DFT results

[r2SCAN+rVV10] monoclinic K₂Mn₃S₄ (C2/m): net spin moment = 0.00 μ_B/atom
[r²SCAN] ThVN3 (Pm-3m): net spin moment = 0.00 μ_B/atom
[r2SCAN+U] rhombohedral KV₂Br₆ (R3): net spin moment = 0.56 μ_B/atom
[r²SCAN] orthorhombic TcAs (Pnma): net spin moment = 0.00 μ_B/atom
[PBE] NaIrO3 (Fd-3m): net spin moment = 0.00 μ_B/atom
[HSEsol] tetragonal Rb₂PdI₂Br₄ (I4/mmm): net spin moment = 0.00 μ_B/atom
[r²SCAN] hexagonal ordered Na₀.₅Li₀.₅OsO₃ (P6̄2c): net spin moment = 0.00 μ_B/atom
[r2SCAN+U] tetragonal Mn₂MoO₆ (P4₂/mnm): net spin moment = 0.89 μ_B/atom